Calculated properties

We ran RPBE//rev-vdW-DF2 on SiH3 adsorbed on Si-terminated tetragonal MoSi2(112) precovered with 3.6 (Cp) per nm² (1.65 nm² cell) (remark: the same calculation in rev-vdW-DF2 missed its lab check on clean surfaces; the layer rearranges into a higher form than its reference, and a lower one may exist; the search may have missed a lower arrangement of the layer; the clean surface's cell may differ in width) and found that its change in E_ads with respect to the pristine surface (positive = less strongly bound) is 0.99 eV. When SiCl adsorbed on Co/Si-terminated CoSi(100) precovered with 10.2 O per nm² (1.17 nm² cell) is calculated with optB88-vdW//rev-vdW-DF2 (remark: the same calculation in rev-vdW-DF2 missed its lab check on clean surfaces; the surface itself rearranges; the layer rearranges into a lower form than its reference; an adsorbed state may be short-lived; may include a further rebuilding of the surface), the change in E_ads with respect to the pristine surface (positive = less strongly bound) is -0.16 eV. When SiH2Cl2 adsorbed on Si-terminated IrSi(011) (axes b < a < c) precovered with 10.2 F per nm² (1.57 nm² cell) is calculated with r2SCAN+rVV10//rev-vdW-DF2 (remark: the same calculation in rev-vdW-DF2 missed its lab check on clean surfaces; the surface itself rearranges; the layer rearranges into a lower form than its reference; an adsorbed state may be short-lived; it may split as it lands; the layer has a lower arrangement that the search missed; the search may have missed a lower arrangement of the layer; may include a further rebuilding of the surface; it binds differently on the clean surface), the change in E_ads with respect to the pristine surface (positive = less strongly bound) is 0.32 eV. We ran rev-vdW-DF2 on AlI3(ads) on (Al,Ni)-terminated NiAl(110) with CH2CHCH2(ads) already present at 3.2 nm⁻² (in-plane cell area 0.94 nm²) (remark: this method missed its lab check on clean surfaces; the layer rearranges into a higher form than its reference, and a lower one may exist; it may split as it lands) and found that its change in E_ads with respect to the pristine surface (positive = less strongly bound) is 0.29 eV. When Ru(acac)2(CO)2 adsorbed on Ru(10-15) precovered with 10.6 B per nm² (1.69 nm² cell, acac: acetylacetonate) is calculated with RPBE//rev-vdW-DF2 (remark: the same calculation in rev-vdW-DF2 missed its lab check on clean surfaces; the surface itself rearranges; an adsorbed state may be short-lived; the search may have missed a lower arrangement of the layer; the clean surface was searched harder than the layer; it binds differently on the clean surface), the change in E_ads with respect to the pristine surface (positive = less strongly bound) is 0.30 eV. When Ru(EtCp)2 adsorbed on Al-terminated RuAl(100) precovered with 6.2 CH3 per nm² (1.61 nm² cell) is calculated with RPBE//rev-vdW-DF2 (remark: the same calculation in rev-vdW-DF2 missed its lab check on clean surfaces; it binds differently on the clean surface), the change in E_ads with respect to the pristine surface (positive = less strongly bound) is 0.99 eV. We ran RPBE//rev-vdW-DF2 on SiCl4 adsorbed on Ni/Si-terminated NiSi(111) precovered with 0.6 iPr-dad per nm² (1.54 nm² cell, iPr-dad: 1,4-diisopropyl-1,4-diazabutadiene) (remark: the same calculation in rev-vdW-DF2 missed its lab check on clean surfaces; the clean surface's cell may differ in width) and found that its change in E_ads with respect to the pristine surface (positive = less strongly bound) is -0.01 eV. When HCO adsorbed on Ir(211) precovered with 1.6 (EtCp) per nm² (1.82 nm² cell) is calculated with RPBE//rev-vdW-DF2 (remark: the same calculation in rev-vdW-DF2 missed its lab check on clean surfaces; the clean surface's cell may differ in width), the change in E_ads with respect to the pristine surface (positive = less strongly bound) is 0.07 eV. When Al(CH3)2Cl on Al/Sc-terminated Al3Sc(111) in the presence of preadsorbed iodine (5.2 × 10¹⁴ atoms/cm²) (in-plane cell area 1.16 nm²) is calculated with optB88-vdW//rev-vdW-DF2 (remark: the same calculation in rev-vdW-DF2 missed its lab check on clean surfaces; the layer rearranges into a higher form than its reference, and a lower one may exist; an adsorbed state may be short-lived), the change in E_ads with respect to the pristine surface (positive = less strongly bound) is 0.46 eV. We ran r2SCAN+rVV10//rev-vdW-DF2 on adsorbed CHOH on Rh(111) bearing 1.3 preadsorbed 1,1,1,5,5,5-hexafluoroacetylacetonate (hfac) groups per nm² (1.57 nm² cell, hfac: hexafluoroacetylacetonate) (remark: the same calculation in rev-vdW-DF2 missed its lab check on clean surfaces; the slab's lower magnetic state isn't used; the clean surface's cell may differ in width) and found that its change in E_ads with respect to the pristine surface (positive = less strongly bound) is -0.28 eV. When SiH4 adsorbed on Si-terminated Mo3Si(110) precovered with 5.9 I per nm² (1.35 nm² cell) is calculated with optB88-vdW//rev-vdW-DF2 (remark: the same calculation in rev-vdW-DF2 missed its lab check on clean surfaces; it binds differently on the clean surface), the change in E_ads with respect to the pristine surface (positive = less strongly bound) is 1.04 eV. We ran r2SCAN+rVV10//rev-vdW-DF2 on SiH2I2 adsorbed on a silicon-terminated C54 TiSi2(111) surface already carrying 3.7 N(CH3)2 per square nanometer (in-plane cell area 1.36 nm²) (remark: the same calculation in rev-vdW-DF2 missed its lab check on clean surfaces; it may split as it lands; a pose with a barely broken bond is lower; an adsorbed state may be short-lived; it binds differently on the clean surface) and found that its change in E_ads with respect to the pristine surface (positive = less strongly bound) is 0.05 eV. We ran rev-vdW-DF2 on MoO2F2* on CH3-precovered Mo(110), 7.1 CH3 nm⁻² (in-plane cell area 1.12 nm²) (remark: this method missed its lab check on clean surfaces; it may split as it lands) and found that its change in E_ads with respect to the pristine surface (positive = less strongly bound) is 1.03 eV. We ran RPBE//rev-vdW-DF2 on Ta(CH3)3Cl2 adsorbed on an aluminum-terminated Al3Ta(110) slab precovered with 17.9 tantalum atoms per nm² (in-plane cell area 1.4 nm²) (remark: the same calculation in rev-vdW-DF2 missed its lab check on clean surfaces; it may split as it lands; it binds differently on the clean surface) and found that its change in E_ads with respect to the pristine surface (positive = less strongly bound) is -3.68 eV. We ran optB88-vdW//rev-vdW-DF2 on SiH3SiHSiH3 adsorbed on Si-terminated MnP-type RhSi(011) (axes b < a < c) precovered with 4.4 CH2CHCH2 per nm² (in-plane cell area 1.58 nm²) (remark: the same calculation in rev-vdW-DF2 missed its lab check on clean surfaces; the layer rearranges into a higher form than its reference, and a lower one may exist; a pose with a barely broken bond is lower; an adsorbed state may be short-lived; an adsorbate has partly split) and found that its change in E_ads with respect to the pristine surface (positive = less strongly bound) is 1.76 eV. When Si2Cl6 adsorbed on a silicon-terminated CoSi2(111) slab precovered with 5.4 cobalt atoms per nm² (in-plane cell area 1.12 nm²) is calculated with rev-vdW-DF2 (remark: this method missed its lab check on clean surfaces; it binds differently on the clean surface), the change in E_ads with respect to the pristine surface (positive = less strongly bound) is -0.67 eV. When SiH3SiHSiH3 adsorbed on a silicon-terminated NbSi2(10-12) slab precovered with 5.2 iodine atoms per nm² (in-plane cell area 1.53 nm²) is calculated with optB88-vdW//rev-vdW-DF2 (remark: the same calculation in rev-vdW-DF2 missed its lab check on clean surfaces; the surface itself rearranges; the layer rearranges into a higher form than its reference, and a lower one may exist; an adsorbed state may be short-lived), the change in E_ads with respect to the pristine surface (positive = less strongly bound) is 0.61 eV. When CuCl adsorbed on Al-terminated θ-CuAl2(001) precovered with 6.2 C2H5 per nm² (1.46 nm² cell) is calculated with optB88-vdW//rev-vdW-DF2 (remark: the same calculation in rev-vdW-DF2 missed its lab check on clean surfaces; the surface itself rearranges; an adsorbed state may be short-lived; the layer has a lower arrangement that the search missed), the change in E_ads with respect to the pristine surface (positive = less strongly bound) is 0.83 eV. We ran optB88-vdW//rev-vdW-DF2 on the SiH3SiH2 adsorbate on the silicon-terminated (10-12) face of TaSi2 already covered by 11.8 additional silicon atoms per square nanometer (in-plane cell area 1.53 nm²) (remark: the same calculation in rev-vdW-DF2 missed its lab check on clean surfaces; the clean surface was searched harder than the layer) and found that its change in E_ads with respect to the pristine surface (positive = less strongly bound) is 0.01 eV. We ran RPBE//rev-vdW-DF2 on AlH(CH3)2 adsorbed on Al-terminated Al3Ti(110) precovered with 6.4 I per nm² (1.4 nm² cell) (remark: the same calculation in rev-vdW-DF2 missed its lab check on clean surfaces; the surface itself rearranges; the layer rearranges into a lower form than its reference; an adsorbed state may be short-lived; the layer has a lower arrangement that the search missed; it binds differently on the clean surface) and found that its change in E_ads with respect to the pristine surface (positive = less strongly bound) is 0.86 eV. We ran r2SCAN+rVV10//rev-vdW-DF2 on SiH4 adsorbed on Ru/Si-terminated CsCl-type RuSi(110) precovered with 6.2 CO per nm² (in-plane cell area 0.97 nm²) (remark: the same calculation in rev-vdW-DF2 missed its lab check on clean surfaces; it may split as it lands; an adsorbed state may be short-lived) and found that its change in E_ads with respect to the pristine surface (positive = less strongly bound) is 0.59 eV. We ran RPBE//rev-vdW-DF2 on SiH2I2 on Si-terminated tetragonal WSi2(112) in the presence of preadsorbed tungsten (18.5 × 10¹⁴ atoms/cm²) (in-plane cell area 1.24 nm²) (remark: the same calculation in rev-vdW-DF2 missed its lab check on clean surfaces; an adsorbed state may be short-lived; it may split as it lands; the layer is metastable; it binds differently on the clean surface) and found that its change in E_ads with respect to the pristine surface (positive = less strongly bound) is -1.37 eV. We ran optB88-vdW//rev-vdW-DF2 on AlH(CH3)2(ads) on (Al,Ir)-terminated IrAl(110) with PF3(ads) already present at 2.9 nm⁻² (in-plane cell area 1.02 nm²) (remark: the same calculation in rev-vdW-DF2 missed its lab check on clean surfaces; a bond is so stretched that an adsorbate may be little more than its pieces; it may split as it lands) and found that its change in E_ads with respect to the pristine surface (positive = less strongly bound) is 0.15 eV.